First-principles data

1. AuNbTaHf (space group I4/mmm): PET-OMat-S (machine-learned potential) energy of formation -0.19 eV/atom
2. CaSrGe₂Se₄ (space group P2/m), (001) in-plane biaxial strain of +2.4%: DD-r2SCANH theoretical band gap 2.01 eV
3. CuAu-ordered GaInSb₂ (space group P4̄m2), 1:1 superlattice: GGA-PBEsol mean lattice thermal conductivity at 300 K 12.50 W/(m K), lattice thermal conductivity across the c axis at 300 K 12.81 W/(m K), lattice thermal conductivity along the c axis at 300 K 11.87 W/(m K), mean lattice thermal conductivity at 300 K with a single isotope of each element 12.61 W/(m K); vs lab value: Ga0.5In0.5Sb (alloy, F-43m): thermal conductivity = 0.053 W/(cm K) (polycrystal, 300 K)
4. BiO₂ (space group C2/c), [001] axis strained uniaxially by +1%: r²SCAN (remark: without LO-TO splitting) top optical phonon 659 cm-1
5. TiNbCu2Si4 (space group P4mm): HSE energy of formation -0.48 eV/atom
6. V₂SiMoC₄ (space group P3m1), (0001) in-plane biaxial strain of -1.5%: GGA-PBEsol lowest optical phonon at the zone centre (negative if imaginary) 64.30 cm⁻¹
7. InPd₂Pt (space group P4/mmm): rev-vdW-DF2 elastic constant C13 153.6 GPa, elastic constant C33 212.0 GPa, elastic constant C44 81.80 GPa, Poisson's ratio (Hill average) 0.359, longitudinal speed of sound in a polycrystal 4.287 km/s, transverse speed of sound in a polycrystal 2.009 km/s
8. Ir6SiGe (space group I-42m), +1.5% uniaxial strain along [001]: r²SCAN mean transverse strain -0.471 %
9. SrLi2SiTe4 (space group I-42m), +0.8% biaxial strain in the (001) plane: PBEsol+D3(BJ) energy relative to the unstrained cell 0.758 meV/atom, mean in-plane stress, positive in tension 0.558 GPa
10. TaAg₇O₆ (space group R3): optB88-vdW theoretical smallest direct gap 0.663 eV
11. InPtRu₂ (space group I4/mmm): r²SCAN volume 15.4 Å³/atom
12. SrBaRbO₆Br (space group R3m), at the lattice parameters of RbBaSrO₆I: evGW0@r2SCAN theoretical band gap 3.59 eV
13. Zn₃STe₂ (space group Imm2): PET-OMAD-S (machine-learned potential) shear modulus (Hill average) 26.41 GPa, Young's modulus (Hill average) 68.35 GPa, Poisson's ratio (Hill average) 0.294, longitudinal speed of sound in a polycrystal 4.094 km/s, transverse speed of sound in a polycrystal 2.211 km/s, elastic Debye temperature 252.1 K
14. MoNbCN (space group P21/m): GGA-PBEsol theoretical band gap 0.00 eV
15. AlGaMgSeS₂Te (space group P1), (001) in-plane biaxial strain of +1.6%: LDA volume 24.4 Å³/atom
16. Pt₃ZrSc₂ (space group Immm): GGA-PBEsol bulk modulus 152 GPa